perfect-lattice fcc Cu, tension normal to (513) at 0 K, lateral lattice fixed, no shear, smallest cell so no slip is possible, tensile stress positive / PBEsol / normal stress under 0% tensile strain: 0.0 GPa / normal stress under 3% tensile strain: 6.4 GPa / normal stress under 6% tensile strain: 11.4 GPa / normal stress under 9% tensile strain: 15.3 GPa / normal stress under 12% tensile strain: 18.2 GPa / normal stress under 15% tensile strain: 20.0 GPa